| Formula | Symmetry | System | Functional | D(E) averaged from about 0.2 eV below to about 0.2 eV above EF [states/eV per atom] |
|---|---|---|---|---|
| Pt-Cu compound Pt3Cu | R-3m | (10-10)-oriented surface, 3.9 Å slab | N12 | 1.332 |